Calculated properties

MoFeB2 (Pmc2_1, orthorhombic) by WC -> electronic density of states near the Fermi level (within about 0.2 eV) 0.628 states/eV per atom, degree of spin polarisation around E_F -38.79 %, largest atomic spin magnetic moment 1.356 μB
SnGe5Si2 (R3m), +1.5% biaxial strain in the (0001) plane, other dimensions held by DFT-LDA -> electronic density of states near the Fermi level (within about 0.2 eV) 0.028 states/eV per atom, strain-induced change in total energy 5.436 meV atom⁻¹, average in-plane stress (σ_xx + σ_yy)/2 (tensile > 0) 2.535 GPa
PdAu2Sn (Fm-3m, cubic) by SCAN -> electronic density of states near the Fermi level (within about 0.2 eV) 0.410 states/eV per atom, ⟨v_F⟩ 8.734 10⁵ m/s
FeCoPtNi (Pmm2), +1.6% uniaxial strain along [010], other dimensions held by r2SCAN meta-GGA -> electronic density of states near the Fermi level (within about 0.2 eV) 0.817 states/eV per atom, ⟨v_F⟩ 3.181 10⁵ m/s, degree of spin polarisation around E_F -63.69 %, largest atomic spin magnetic moment 3.060 μB